Calculated properties

Task: estimate the DFT (PBEsol) result for the indium gallium aluminum nitride InGaAl2N4 (Pmm2).
Answer: minimum optical phonon frequency ω_min at the Γ point (imaginary modes negative) 118.9 1/cm, average high-frequency dielectric constant 5.724 and n_∞ (orientational average) 2.393

Q: What does r2SCAN meta-GGA give for CsRbH4N2 (Pm)?
A: The minimum optical phonon frequency ω_min at the Γ point (imaginary modes negative) is 36.94 1/cm, the average high-frequency dielectric constant is 2.669 and the n_∞ (orientational average) is 1.634.

Q: What does r2SCAN meta-GGA give for the cesium cobalt oxide CsCoO2 (P4/nmm) (remark: not the ground state; doubtful: two programs disagree under PBEsol)?
A: The minimum optical phonon frequency ω_min at the Γ point (imaginary modes negative) is 55.83 1/cm.

Task: estimate the DFT (PBEsol) result for the vanadium phosphide VP (I41md) (cell parameters taken from WP).
Answer: minimum optical phonon frequency ω_min at the Γ point (imaginary modes negative) 204.3 1/cm

Q: What does DFT-LDA give for the Zr-Mo-Au compound Zr2MoAu (Fm-3m) (cell parameters taken from Ti2MoAu)?
A: The minimum optical phonon frequency ω_min at the Γ point (imaginary modes negative) is 183.3 1/cm.

Q: What does DFT (PBEsol) give for the gallium niobium oxide GaNbO4 (I-4)?
A: The minimum optical phonon frequency ω_min at the Γ point (imaginary modes negative) is 25.65 1/cm, the average high-frequency dielectric constant is 2.461, the n_∞ (orientational average) is 1.569 and the optical anisotropy Δn (n_e − n_o) is 0.000.

Task: estimate the r2SCAN meta-GGA result for the lanthanum titanium indium oxide La2TiInO6 (R-3).
Answer: minimum optical phonon frequency ω_min at the Γ point (imaginary modes negative) 59.04 1/cm

Q: What does SevenNet-l3i5 (machine-learned potential) give for Hg5SSeTe3 (R3m) (+1% uniaxial strain along [0001])?
A: The minimum optical phonon frequency ω_min at the Γ point (imaginary modes negative) is 13.96 1/cm.